DFT results

| Formula | Symmetry | System | Method | Remark | Result | measured |
|---|---|---|---|---|---|---|
| Mg₁₄MoGa | Amm2, orthorhombic | neutral interstitial H, 32 atoms per supercell | AM05 | - | electronic density of states near the Fermi level (within about 0.4 eV) 0.512 states/eV per atom | - |
| TaTi3Si4 | Pmmm | Sn substituting for Si (site 2 of 2), 12.5% Sn | DFT (PBEsol) | - | electronic density of states near the Fermi level (within about 0.4 eV) 0.605 states/eV per atom | - |
| CoPt | - | film, in (11-20) orientation,, approx. thickness: 8 Å, orientation: {110} (parent cubic basis), substitution: Fe for outermost Co | optB88-vdW | - | total magnetic moment per atom 1.3 μ_B/atom | - |
| Ba₂SnO₄ | I4/mmm, tetragonal | - | DFT (PBE) | - | calculated maximum gap around the Fermi energy 2.424 eV; calculated gap between the highest occupied and lowest unoccupied levels 2.424 eV | - |
| Ge2Sb2Te5 | Cm | (010) surface, 12.0 Å film | optB88-vdW | doubtful: it includes the strain energy of another functional's geometry | surface energy 0.3 J/m² | - |
| CaCuP | P6₃/mmc, hexagonal | Mg incorporated on the Cu sublattice, 1 of 8 replaced | optB88-vdW | doubtful: it includes the strain energy of another functional's geometry | substitution energy 1.0 eV | - |
| Sb2Te3 | Pnma | sheet, 1 layer | PBE+D3(BJ) | doubtful | electron effective mass 0.11 mₑ | - |
| ordered Ge₀.₅Si₀.₅O₂ | P-42₁m, tetragonal | - | PET-OMAD-S (machine-learned potential) | - | cell volume per atom 9 Å³ per atom | - |
| MgCuSn | F-43m, cubic | (110)-oriented surface, 11.0 Å thin film | DFT (PBE) | - | surface energy 0.8 J/m² | - |
| LiZn₃ | P6₃/mmc, hexagonal | - | DFT (r2SCAN) | - | calculated E_gap 0.0 eV | - |
| As | Cmce, orthorhombic | substitutional Si atom, 1 of 24 replaced | PET-OMat-S (machine-learned potential) | doubtful: it includes the strain energy of another functional's geometry | substitution energy 0.8 eV | - |
| Ga3AlO6 | R3 | - | DFT (PBEsol) | - | compression modulus 225 GPa | - |
| YScInN₃ | P3m1, trigonal | (11-20)-oriented surface, 10.1 Å thin film | DFT (PBE) | - | average nearest-neighbour interatomic distance 2.180 angstrom; film thickness t from the outermost nuclear positions 8.596 angstrom; min. internuclear distance 2.046 angstrom | - |
| Ga₅BAs₆ | Pmm2, orthorhombic | neutral Ga vacancy (site 2 of 3), 24 atoms per supercell | DFT (PBEsol) | - | mean radial displacement of the defect's first coordination shell (positive outward) -0.264 angstrom; largest displacement magnitude among host-lattice atoms 0.333 angstrom | - |
| 1T-HfSe2 | P-3m1 | sheet, 1 layer | DFT-LDA | - | calculated E_gap 0.5 eV | bulk HfSe2 (CdI2 type, P-3m1): band gap 1.13 eV (indirect, optical absorption) |
| Hf₃CN₂ | P2/m, monoclinic | S incorporated on the N sublattice (site 2 of 3), 1 of 8 replaced | DFT (PBEsol) | - | substitution energy 2.7 eV | - |